| crystal | case | functional | remark | percolation barrier for permeation through the glass, measured from the free gas [eV] | diffusion energy barrier ΔE_diff (top of the easiest pathway through the glass, with the lowest-energy site as zero) [eV] |
|---|---|---|---|---|---|
| low-density amorphous form of SiO2 | one CO2 molecule, at one cell's bottleneck, in a ring of 9 Si and 9 O atoms, centred 2.34 Å from the nearest atom of the undisturbed glass, closest contact C to O 2.56 Å | r2SCAN on r2SCAN+rVV10 geometries | not checked against measurements; the glass is a bond-switching model | 0.65 | 0.82 |